{"compound": "isolated slab with 6 metal-atom layers built from bulk ferroelectric Pca21 HfO₂ in the (100) orientation", "system": "polar axis c, 1×2 cell, bare, doped with 1 Ti for Hf per 51 Å² cell, dopants in the second cation layer", "method": "one-shot HSE06 on r2SCAN+rVV10 orbitals and geometries", "remark": "not checked against measurements", "solution energy (taking up rutile TiO2 and giving off monoclinic HfO2) [eV per Ti]": -0.015}